Simulation summary

Compound & Space group & Method & Result \\
\hline
B$_{2}$Pd$_{3}$Pt & Pm & r²SCAN & NN Pt–B separation 2.08 Å; NN Pd–B separation 2.13 Å \\
C$_{20}$H$_{18}$O & P$\bar{1}$ & r2SCAN+rVV10 shifted to the HSE06 gap & refractive index n for 589 nm light polarised at 32° to the c axis 1.77; n(589 nm) at 52° from the b axis 1.81; refractive index at 589 nm in a direction 23° from the a axis 2.08 \\